Calculated properties

Calculations on the first transition state in the aqueous cleavage of the Sn-N bond of SnF3-NHSn(OH)3 (a cluster model of the oxidised surface of a nitride of Sn) by HF (3 further explicit waters, etchant at 1 mol/L, a path on which the metal first binds the new group; at this point: Sn-F forms and 2 H transfers) with ωB97M-V/SMD//B3LYP-D4 yield a Sn(central)–N(leaving) Wiberg index of 0.52, an IAO charge on the central Sn atom of 2.09 e, an intrinsic atomic orbital (IAO) charge of the departing nitrogen of -0.95 e and a Wiberg bond order of the Sn–F bond being formed of 0.04.

With r2SCAN+rVV10, we obtain for the reaction Si-O + NH3 → Si-NH2 + H-O of one molecule with one Si-O bond in amorphous CaMgSi2O6 (at one 1.6 Å bond picked as typical, with the attacked Si bonded to 4 O, and the leaving O to 1 Si, 1 Mg and 1 Ca at angles of 118° and 144° to the bond) (remark: a learned potential made the glass; other bonds change too) a zero-point energy correction to the pre-reaction complex energy (relative to the free gas and the empty glass) of 0.17 eV and a zero-point energy correction to the reaction energy (relative to the free gas and the empty glass) of 0.09 eV.

With PBEsol ΔSCF on HSE06 geometries, we obtain for a Hf atom (bonded to 7 O at 2.05 to 2.63 Å; 3.5 Å from the defect's centre; 2.4 Å into the amorphous HfO2 from the interface) at an O vacancy (charge +2; 0.4 Å into the amorphous HfO2 from the interface) in a stack of amorphous In3GaZn2O8 capped with amorphous HfO2 (remark: atoms' shifts narrowly missed their lab check; one small model of the interface; includes a wider rearrangement of the stack; atoms move off their sites; the frozen core made Hf's shifts 21% too large in test molecules) a Hf 4f BE shift vs. the same atom without the defect of 0.43 eV, a contribution of initial-state effects to the hafnium 4f XPS shift compared with the same atom without the defect of 0.47 eV and a ΔEB^final(Hf 4f), screening term only, vs. the same atom without the defect of -0.04 eV.

Calculations on Si interstitial defect near the interface between SiO2 and the underlying Si3N4 (1.8 Å into the amorphous SiO2 from interface 1, bonded to 1 N + 2 O + 1 Si at charge +2, bonded to 2 O + 2 Si at charge 0) with HSE06 hybrid DFT (remark: one site in one model; the defect moves or rebonds away from this site) yield a net magnetic moment (spin only) in charge state 0 of 0.00 Bohr magnetons, a Si–O bond length, the shortest bond of the Si atom, in charge state 0 of 1.612 angstrom and an IAO-based partial atomic charge on Si at total charge 0 of 0.79 e.

With a mean-field microkinetic model on rev-vdW-DF2 (worse than guessing on published processes), we obtain for W(C6H6)2 + O3 + H2 thermal ALD of W on an W(110) substrate, reactants dosed in the order listed (doses: 10 Pa for 2 s then 100 Pa for 10 s then 100 Pa for 10 s, with 5 s purges) (remark: this model missed its lab check; the model has no sink for the precursor's carbon, so any that stays limits growth; saturation is unsure, as dense layers rebuild the surface; self-limited growth) a net growth per cycle (GPC) of W at 300 °C of 2.1 atoms/nm² and a net growth per cycle (GPC) of W at 400 °C of 2.0 atoms/nm².

With RPBE on r2SCAN geometries, we obtain for the recoil ejection of Cl from the surface of initially bare TiN(111), ending in Ti, then modified (N replaced by 3 Cl: 1.1 per nm²) (kick along the outward normal to the Cl atom, which has 3 Cl-Ti bonds to the surface and is outermost, 0.93 nm² cell at 0 K) (remark: not checked against measurements) an unrelaxed removal energy of neutral Cl (all atoms fixed) of 4.52 eV.

Calculations on the reaction HCl(g) → Cl(surface) + 1/2 H2(g) on initially bare AlN(10-10), after adsorbing 8.6 Cl per nm² (0.93 nm² cell) with RPBE//r2SCAN+rVV10 (remark: not checked against measurements; a rebuilt layer, which a real surface needn't reach) yield an integral reaction energy at this coverage, averaged from zero coverage of -0.55 eV.

With ωB97M-V//ωB97X-D3(BJ), we obtain for vapor-phase ligand exchange between CrO2Cl2 and SiH3N(CH3)2 giving CrO2(N(CH3)2)Cl and SiH3Cl (remark: not checked against measurements) an activation enthalpy at 298 K relative to the separated reactants on the singlet surface of 24.8 kJ/mol.

With r2SCAN+rVV10, we obtain for the reaction O-H* + MgCp2 → O-Mg(C5H5)* + CpH (first ligand exchange) on hydroxylated monoclinic ZrO2(-111), with 4.5 bridging OH per nm² (1.33 nm² cell) (remark: this method missed its lab check on barriers; a higher saddle may lie on the way) an ETS relative to the separated reactants of -1.04 eV and a reverse barrier from the adsorbed products of 0.36 eV.

Calculations on one H2O molecule in a-GeSe (at one cell's bottleneck, centred 1.66 Å from the nearest atom of the undisturbed glass, closest contact H to Se 2.19 Å, at the transition state) with r2SCAN+rVV10 (remark: a learned potential made the glass; a lower path may be missing) yield a highest harmonic frequency of the guest (host atoms fixed) of 3570 cm-1, an ω_harm of the guest (2nd highest mode, fixed host) of 3450 cm-1, a 3rd highest harmonic frequency of the guest (host atoms fixed) of 1570 cm-1, a 4th highest harmonic vibrational wavenumber of the guest in the rigid glass of 560 cm-1, a 5th highest harmonic vibrational wavenumber of the guest in the rigid glass of 380 cm-1 and a 6th highest harmonic vibrational wavenumber of the guest in the rigid glass of 330 cm-1.

Calculations on N on Ge's site with added H near the interface of pseudomorphic Si0.5Ge0.5 on Si(001) (3.1 Å into the Si0.5Ge0.5 from interface 1) with HSE06 hybrid DFT (remark: one site in one model; shallow levels aren't counted; the passivant doesn't stay bonded at the defect) yield a stable charge state at the VBM of Si0.5Ge0.5 of 0.00 e and a stable charge state at the CBM of Si0.5Ge0.5 of -1 e.

Calculations on OH⁻-mediated Si-Si bond rupture of SiF3-SiH2PH2 in aqueous solution, a cluster model of n-type (P-doped) Si (3 further explicit waters, etchant at 1 mol/L, an alternative to the lowest path found, associative path) with ωB97M-V/C-PCM//B3LYP-D4 (remark: this method missed its lab check; rough, as a constrained structure stands in for a saddle) yield a largest free energy barrier at 25 °C measured from the reactants or any preceding minimum of 63.6 kJ/mol.

With r2SCAN-D4//ωB97X-D3(BJ), we obtain for the gas-phase ion-pair formation e⁻ + Ir(iPr-amd)(C2H4) → Ir(iPr-amd)⁻ (rearranged) + C2H4⁺ + e⁻ (iPr-amd: N,N'-diisopropylacetamidinato) (remark: not checked against measurements; includes a large, rough spin-orbit shift; a ground state's spin is unsure) a thermochemical threshold at 0 K of 12.05 eV.

Calculations on the etch step (*O)3SiF + HF(g) + MeOH(g) → (*O)2SiF2 + *OH + CH3OH(g) (HF breaking the Si-O back bond, with MeOH as the proton's relay) on amorphous SiO2 with 4.1 OH per nm² (at the Si that starts bonded to F at 1.58, O at 1.60, O at 1.61 and O at 1.63 Å, whose 1.63 Å bond breaks, 1.45 nm² cell) with transition-state theory on HSE06-D3(BJ)//r2SCAN+rVV10 with a ωB97M-V cluster correction (remark: r2SCAN+rVV10 missed its lab check on barriers; one patch of a glass that a learned potential made; one site of one small amorphous model; the reference surface relaxed to a lower form; the surface is metastable, as it has a lower form) yield a base-10 logarithm of the first-order rate constant in s⁻¹ for reaction of the adsorbed reactant at 25 °C of 0.5, a base-10 logarithm of the first-order rate constant in s⁻¹ for reaction of the adsorbed reactant at 250 °C of 5.4 and a base-10 logarithm of the first-order rate constant in s⁻¹ for reaction of the adsorbed reactant at 600 °C of 7.9.

Calculations on the gas-phase dissociative electron attachment e⁻ + Si(GeH3)(NMe2)3 → Si(NMe2)3 + GeH3⁻ with ωB97M-V//ωB97X-D3(BJ) (remark: not checked against measurements) yield a thermochemical threshold at 0 K of 1.62 eV.

Calculations on an O atom (bonded to 4 Ga at 1.90 to 2.25 Å) in amorphous Ga-Zn-O with Ga:Zn = 5:1 (defect-free, quenched sample 5) with HSE06 on r2SCAN geometries (remark: such values missed their lab check; a learned potential made the glass; the sign means little, as η is near 1) yield a NQCC C_Q for ¹⁷O of 3.38 MHz.

With HSE06-D3(BJ)//r2SCAN+rVV10, we obtain for the etch step (*Ge)2(*SiH)Ge• + ClF3(g) → (*Ge)2(*SiH)GeF + ClF2(g) (the dangling bond taking F from ClF3) on (2×1) Si0.5Ge0.5(100) with one hydrogen atom chemisorbed on each atom of the surface dimers (1.22 nm² cell) (remark: not checked against measurements; a structure isn't fully relaxed; one random arrangement of the alloy; other bonds change too) a relative energy of the separated products (separated reactants = 0) of -2.72 eV and a desorption energy of the gas-phase product of 2.50 eV.

Calculations on the recoil ejection of AlH from the surface of initially bare Al(111), then modified (added H: 4.8 per nm²) (kick along the outward normal to the group AlH as a whole, which has 3 Al-Al and 2 Al-H bonds to the surface and whose Al lies 1.49 Å below the highest atom, 0.83 nm² cell at 0 K, one trajectory after a recoil of 1.689 eV, the departing fragment being the kicked atoms with any ligands that hung on them, less any that have broken away) with r2SCAN molecular dynamics yield a highest inward force on the departing fragment of 1.69 eV/Å and a rise of the departing fragment at the greatest force of 0.73 angstrom.

Calculations on the B–B complex (B_Mg–B_Mg) in MgO (magnesium oxide) (charge +2, Ci symmetry, atom: the other of the defect's two B, with 3 O and 3 Mg as neighbours) with r2SCAN meta-GGA yield a highest single-atom vibrational wavenumber with all other atoms frozen of 1057 cm-1, a middle principal Einstein frequency of the atom with the rest of the lattice held fixed of 979 cm-1 and a single-atom vibrational frequency in the softest direction with all other atoms frozen of 659 cm-1.

With r2SCAN+rVV10 on rescaled rev-vdW-DF2 geometries, we obtain for Mo(100) with one Mo atom 1.4 Å below the surface replaced by H (H sits at the side of the vacancy, whose formation is included) (remark: the same calculation in rev-vdW-DF2 missed its lab check on pure metals; metastable, as a structure with a displaced host atom lies over 1 eV lower) a ΔE_sub for H replacing Mo, gas-phase ½ H2 and solid Mo references of 1.43 eV and an energy of the impurity at this site relative to the same kind of site 4.6 Å deep (negative means more stable here) of -1.69 eV.

With DD-RSH-CAM, we obtain for vanadium replacing Sb in stibnite antimony sulfide (on the 4c site with 5 S neighbours at a mean 2.70 Å) (remark: less sure for a partly filled d or f shell; this method missed its lab check) a (1-/0) CTL above the VBM of 0.73 eV and a (1-/0) CTL below the CBM of 1.08 eV.

Calculations on an O vacancy near the interface of HfO2/SiO2 on Si0.75Ge0.25(001) strained to Si (2.8 Å into the amorphous SiO2 from interface 1, the upper (001) face of Si0.75Ge0.25 against SiO2, at a site bonded to 2 Si, Fermi level at the VBM of Si0.75Ge0.25, against O2 molecules) with r2SCAN meta-GGA (remark: one site in one model; not checked against measurements) yield a defect formation energy in charge state 0 of 6.33 eV.

With r2SCAN meta-GGA, we obtain for an O atom (bonded to 1 In and 3 Zn; 3.82 Å from the defect) at interstitial H (charge +1; as a hydroxyl; nearest metals In at 2.5 Å, Ga at 2.5 Å, Zn at 2.9 Å, In at 2.9 Å and In at 3.1 Å) in a-In–Ga–Zn–O with cation ratio In:Ga:Zn = 5:1:3 (remark: not checked against measurements; a learned potential made the glass; includes a lasting rearrangement of the glass; without the cell's charged background, about 0.2 eV higher per unit of positive charge; with the core hole its sign may differ) an initial-state ΔBE(O 1s) vs. the O mean in the defect-free film of -0.03 eV and a change in the atom's initial-state O 1s binding energy on introducing the defect of 0.01 eV.

With HSE06 on r2SCAN geometries, we obtain for an O atom (bonded to 1 In and 3 Zn at 1.91 to 2.16 Å) in amorphous In-Zn oxide (In:Zn = 1:5) (defect-free, quenched sample 6) (remark: such values missed their lab check; a learned potential made the glass) a NQCC C_Q for ¹⁷O of -0.76 MHz.